{"compound": "NbMnNiAl", "space_group": "F-43m", "system": "same cell size and shape as NbMnIrAl", "method": "r²SCAN", "elastic constant C12 [GPa]": 98.24, "elastic constant C44 [GPa]": 82.81, "largest spin moment on one atom [μB]": 2.724, "Poisson's ratio (Hill average)": 0.323}
{"compound": "MnCo2In", "space_group": "Fm-3m", "method": "r²SCAN", "elastic constant C12 [GPa]": 95.79, "elastic constant C44 [GPa]": 102.0, "largest spin moment on one atom [μB]": 3.496, "Poisson's ratio (Hill average)": 0.261, "longitudinal speed of sound in a polycrystal [km/s]": 4.912, "transverse speed of sound in a polycrystal [km/s]": 2.792}